Within r2SCAN+rVV10, cubic Sr3SnS4 in Pm-3m is found to have an electron effective mass m* of 0.24 m_0.

Within HSE06, monoclinic RbCu3S2 in C2/m is found to have a magnetic moment of 0.00 μ_B/atom.

YHfTaO6 in Pc was studied in a calculation of effective masses (r2SCAN on HSE06's structure, without spin-orbit coupling), where its VB1–VB2 splitting at the VBM equals 0.38 eV, its minimum energy separation to the next conduction band for states near the CBM equals 0.15 eV, its minimum splitting between the top two valence bands near the VBM equals 0.24 eV, its energy separation between the CBM and the opposite-spin conduction band edge equals 0.00 eV and its splitting between the spin-up and spin-down valence band maxima equals 0.00 eV.

rhombohedral PbGaBr3 in R3c was studied in r2SCAN, where its magnetic moment equals 0.00 μ_B/atom.

hexagonal Re3C in P63/mmc was studied in PBEsol, at 300 K with vibrations, where its vibrationally corrected PBEsol equilibrium volume at room temperature equals 12.37 Å3/atom.

Within rev-vdW-DF2, rhombohedral TlPbSeF in R3m is found to have a calculated bandgap energy of 0.42 eV.

cubic ZrPdBi in F-43m was studied in r2SCAN+rVV10, where its theoretical density equals 9.92 g cm⁻³, its ΔE vs. competing phases equals 140 meV atom⁻¹, its atomisation energy per atom equals 4.81 eV/atom and its total DOS at the Fermi energy equals 0.69 per eV per atom.

Within r2SCAN, orthorhombic BaSrO2 in Pmmn is found to have a smallest principal effective mass of holes of 0.35 m_0, a DOS effective mass m_d* for holes of 4.77 m_0, a VB1–VB2 splitting at the VBM of 0.34 eV, a minimum splitting between the top two valence bands near the VBM of 0.11 eV and a splitting between the spin-up and spin-down valence band maxima of 0.00 eV.

Within r2SCAN+rVV10, HgTiO2 in Pmmn is found to have a theoretical density of 7.31 g cm⁻³ and an atomisation energy per atom of 5.28 eV/atom.

3R-MoSeS in R3m was studied in r2SCAN+D4, where its magnetic moment equals 0.00 μ_B/atom.

Within r2SCAN with independent particles and HSE06's gap, monoclinic SnWO4 in P2/c is found to have an IPA optical dielectric constant of 4.92, an Abbe's number of 14.2, a variation of the optical absorption onset with polarisation of 0.23 eV, a maximum theoretical power conversion efficiency (PCE) of a solar absorber layer 500 nm thick of 2.9 % and an optical absorption coefficient α at 589 nm of 0.00 per μm.

Within r2SCAN, rhombohedral YNb3S6 in R32 (temperature: 300) is found to have a r2SCAN Boltzmann-transport lattice thermal conductivity κ_l along the best-conducting direction at room temperature of 15.23 W/m·K, a smallest principal value of the lattice thermal conductivity tensor at room temperature calculated with the r²SCAN functional of 6.07 W/m·K, a lattice thermal conductivity anisotropy κ_max/κ_min at room temperature (r2SCAN) of 2.5, a directionally averaged lattice thermal conductivity κ_l at room temperature for a monoisotopic composition (Peierls–Boltzmann equation, r2SCAN) of 12.27 W/m·K, a mean relative phonon linewidth at room temperature (r2SCAN) of 0.4 % and a wave-like tunneling fraction of the lattice thermal conductivity at room temperature from the Boltzmann transport equation with r2SCAN of 1 %.